DFT results

r²SCAN+rVV10 predicts that Cl7 Se1 Zr3 (P3m1, no. 156) has an electron density of states mass of 6.2 m_e, an effective density of conduction states at 300 K of 3.9e+20 per cm³, a distance to the next conduction band of its spin of 0.19 eV, a hole mass of 8.5 m_e, a hole density of states mass of 8.7 m_e and an effective density of valence states at 300 K of 6.5e+20 per cm³.
r²SCAN+rVV10 predicts that As1 La4 N1 P2 (Cmcm, no. 63) has an electron density of states mass of 0.48 m_e, an effective density of conduction states at 300 K of 8.2e+18 per cm³, a distance to the next conduction band of 0.03 eV, a hole mass of 0.45 m_e, a hole density of states mass of 0.57 m_e and an effective density of valence states at 300 K of 1.1e+19 per cm³.
r2SCAN gives K2 O12 Pu3 Zn1 (P1̄, no. 2) an electron density of states mass of 6.9 m_e, an effective density of conduction states at 300 K of 4.5e+20 per cm³, a distance to the next conduction band of its spin of 0.11 eV, a distance to the conduction bottom of the other spin of 0.07 eV, a hole mass of 25 m_e and a hole density of states mass of 10 m_e.
r2SCAN gives Cu3Mo2O8(OH)2 (P21/c) an electron density of states mass of 4.3 m_e, an effective density of conduction states at 300 K of 2.2e+20 per cm³, a distance to the next conduction band of its spin of 0.00 eV, a distance to the conduction bottom of the other spin of 0.23 eV, a hole mass of 8.3 m_e and a hole density of states mass of 9.0 m_e.
r²SCAN+rVV10 predicts that Bi1 Ca2 F1 (P2₁/c, no. 14) has an electron density of states mass of 0.78 m_e, an effective density of conduction states at 300 K of 1.7e+19 per cm³, a distance to the next conduction band of 0.00 eV, a hole mass of 0.57 m_e, a hole density of states mass of 1.3 m_e and an effective density of valence states at 300 K of 3.9e+19 per cm³.
r2SCAN gives Ac2 H3 Sb1 (C2/m, no. 12) an electron density of states mass of 0.94 m_e, an effective density of conduction states at 300 K of 2.3e+19 per cm³, a distance to the next conduction band of 0.41 eV, a hole mass of 0.82 m_e, a hole density of states mass of 1.3 m_e and an effective density of valence states at 300 K of 3.6e+19 per cm³.
r2SCAN gives O8 P2 Ta1 Tl1 (P3̄m1, no. 164) an electron density of states mass of 2.4 m_e, an effective density of conduction states at 300 K of 9.3e+19 per cm³, a distance to the next conduction band of 0.26 eV, a hole mass of 4.8 m_e, a hole density of states mass of 12 m_e and an effective density of valence states at 300 K of 1e+21 per cm³.
r²SCAN+rVV10 predicts that C₆H₂ClLi₂N₉ (P1, no. 1) has an electron density of states mass of 3.4 m_e, an effective density of conduction states at 300 K of 1.6e+20 per cm³, a distance to the next conduction band of 0.09 eV, a hole mass of 5.8 m_e, a hole density of states mass of 7.4 m_e and an effective density of valence states at 300 K of 5e+20 per cm³.